Calculated properties

| Compound | Symmetry | Method | Bulk modulus by the RPA [GPa] |
|---|---|---|---|
| Al2MoTi3 | No. 123 | the RPA on the bulk modulus (on r2SCAN's orbitals) | 129 |